First-principles data

[G0W0 with spin-orbit coupling] Ba(N₃)Cl [P2₁/m, no. 11]: theoretical band gap = 7.06 eV
[r²SCAN+U] CaLaMnWO₆ [Pc, no. 7]: volume = 12.7 Å³/atom
[DFT-r2SCAN] Sr2LaNbO6 [P21/c], (11-2) surface: surface energy = 0.87 J/m2
[DFT-r2SCAN] Pd₅AlSb(102) surface [Pnma, no. 62]: work function = 4.64 eV
[DFT-r2SCAN] BiTi₂O₂ [I4/mmm, no. 139]: density = 7.57 g/cm³, energy above competing phases = 185 meV/atom, cohesive energy = 5.53 eV/atom, states at Fermi level = 0.37 per eV per atom
[DFT-r2SCAN] SrMn3Al9 [C2/m]: width of the hyperbolic range of photon energy = 0.00 eV, chroma C* = 2, lightness L* = 80.7, redness a* = -1, yellowness b* = 2, least plasma energy over polarisations = 2.50 eV
[r²SCAN+rVV10] CuIn₂AsTe₂ [I4̄m2, no. 119], temperature: 300: lattice thermal conductivity along c at 300 K by the Boltzmann equation in r2SCAN = 6.62 W/(m K), rise in the lattice thermal conductivity in r2SCAN with dispersion forces at 300 K with one isotope of each element = 0.96 %
[isotropic Eliashberg theory in r²SCAN] LaMgAl3 [I4mm], spin-orbit: if heavy: superconducting temperature by isotropic Eliashberg theory = 0.0 K
[DFT-r2SCAN] Th₅Rh₂ [C2/c, no. 15]: phonon-limited resistivity at 300 K along the best direction in r2SCAN = 110.74 μΩ cm
[Meep, on r²SCAN] Ti3Ni13 [P-6m2]: wire-grid extinction ratio at 193 nm = 10.9 dB, wire-grid transmittance at 193 nm = 26 %
[r²SCAN, from the optical spectrum] ZrCoSn [P6̄2m, no. 189]: plasma energy of the free electrons = 1.77 eV
[HSE06+D3] SmMg₂H₇ [P4₁2₁2, no. 92] (remark: 4f moments left out): net magnetic moment = 0.00 μB/atom
[phonons at Γ and the response to a field (r²SCAN+rVV10)] Ca2AsBr [R-3m]: static permittivity, as AMSET was given it = 11.9, polar phonon's effective energy = 25 meV
[r²SCAN+rVV10] Heusler ScNi2Sn [Fm-3m]: net magnetic moment = 0.00 μB/atom
[r²SCAN+D4] NbO₂I(100) surface [Pnma, no. 62]: surface energy = 0.10 J/m2
[r²SCAN, for the best-conducting or the mean polarisation] La₄MgTi₃O₁₂ [P1̄, no. 2] (remark: above a zero of ε1 at 0.11 eV that is too damped to count): energy of the lowest plasmon for the best-conducting or the mean polarisation = 1.01 eV
[DFT-r2SCAN] CuPtF₆ [P1̄, no. 2]: free path beyond which half of the heat is carried at 300 K by the Boltzmann equation in r2SCAN = 13.6 nm, share of the heat-carrying phonons' scattering that is by four-phonon collisions at 300 K by the Boltzmann equation in r2SCAN = 8.7 %
[Boltzmann equation in r²SCAN+rVV10, with As's mass set to 121.8] Ga₄SnAs₂Se [I4̄2m, no. 121], temperature: 300, mass of: As, mass: 121.8: mean lattice thermal conductivity at 300 K by the Boltzmann equation in r2SCAN, with one element's mass changed = 12.92 W/(m K), lattice thermal conductivity in its best direction at 300 K by the Boltzmann equation in r2SCAN, with one element's mass changed = 14.09 W/(m K), lattice thermal conductivity in its worst direction at 300 K by the Boltzmann equation in r2SCAN, with one element's mass changed = 10.58 W/(m K), ratio of the best direction's lattice thermal conductivity to the worst's at 300 K by the Boltzmann equation in r2SCAN, with one element's mass changed = 1.33, mean lattice thermal conductivity with one isotope of each element at 300 K by the Boltzmann equation in r2SCAN, with one element's mass changed = 13.14 W/(m K), mean width of the phonons, as a share of their frequency, at 300 K by the Boltzmann equation in r2SCAN, with one element's mass changed = 0.77 %
[AMSET (on HSE06's bands)] CuPN2 [I-42d]: mobility of electrons in the photodiode = 743.7 cm²/(V s), mobility of holes in the photodiode = 39.0 cm²/(V s)
[r²SCAN+rVV10] MgZnTeS [P3m1, no. 156]: density = 4.07 g/cm³, energy above competing phases = 77 meV/atom, cohesive energy = 3.31 eV/atom
[a fit to the RPA's screening (on r²SCAN's bands)] YBiSn₂O₇ [Imma, no. 74]: inverse range of the screening = 1.40 Å⁻¹
[DFT-r2SCAN] CsNbSBr₄ [C2, no. 5] (remark: without LO-TO splitting): highest zone-center phonon frequency = 528 cm-1
[DFT-HSE06] CuZn₂AlTe₄ [I4̄, no. 82]: theoretical band gap = 2.10 eV
[DFT-r2SCAN] HfTi₆Sn₄ [R3̄m, no. 166]: formation energy = -0.40 eV/atom